Computed values

Formula, Space group, Theory, Electronic density of states near the Fermi level (within about 0.4 eV) [states/eV per atom]
Zr2Ti3NbN6, Pmm2, HSE, 0.341